Simulation summary

Within r²SCAN ΔSCF, a P-for-S substitution (P_S) in zinc-blende ZnS (charge -1, atom: Zn with 1 P at 2.26 Å and 3 S at 2.37 to 2.38 Å, 2.3 Å from the defect) (remark: such values missed their lab check, which had only other elements) is found to have a Zn 2p core-level shift relative to the perfect crystal of -0.90 eV, an initial-state contribution to the Zn 2p core-level shift relative to the perfect crystal of -0.73 eV and a screening contribution to the Zn 2p binding-energy shift with respect to the pristine crystal of -0.17 eV.
Within LAK ΔSCF on r²SCAN geometries, a Zn atom (neighbours O at 1.96, 2.00 and 2.03 Å; H at 1.64 Å; nearest metal Zn at 2.92 Å; 1.64 Å from the defect) at two interstitial H from a split H2 (charge 0; as one H on metal and a hydroxyl; the metals nearest to either H are Zn at 1.6 Å, Zn at 1.7 Å, In at 2.6 Å, Zn at 2.6 Å and In at 2.6 Å) in amorphous indium-zinc oxide (2:1 In:Zn) (remark: not checked against measurements; a learned potential made the glass) is found to have an EB(Zn 2p) − ⟨EB(Zn 2p, defect-free film)⟩ of 0.43 eV.
Within HSE06 ΔSCF on r²SCAN geometries, a Zn atom (neighbours O at 1.91, 2.23 and 2.26 Å; H at 1.73 Å; nearest metal Ga at 2.91 Å; 1.73 Å from the defect) at an O vacancy holding two H (charge 0; as two H on metals; the missing O was bonded to 1 In, 1 Ga and 1 Zn; nearest metals Zn at 2.1 Å, Ga at 2.2 Å, In at 2.6 Å, Ga at 2.8 Å and Zn at 3.1 Å) in amorphous In-Ga-Zn-O (In:Ga:Zn = 1:4:1) (remark: not checked against measurements; a learned potential made the glass) is found to have an EB(Zn 2p) − ⟨EB(Zn 2p, defect-free film)⟩ of 0.52 eV.
A Zn atom (with a share of the trapped electrons; neighbours O at 1.96, 1.97 and 2.04 Å; nearest metal Zn at 2.51 Å; 1.63 Å from the defect) at an O vacancy (charge 0; the missing O was bonded to 1 Ga and 3 Zn; nearest metals Zn at 1.5 Å, Zn at 1.6 Å, Zn at 1.6 Å, Ga at 2.6 Å and Zn at 3.2 Å) in amorphous gallium-zinc oxide (1:5 Ga:Zn) was studied in r²SCAN ΔSCF (remark: not checked against measurements; a learned potential made the glass), where its EB(Zn 2p) − ⟨EB(Zn 2p, defect-free film)⟩ equals -0.32 eV.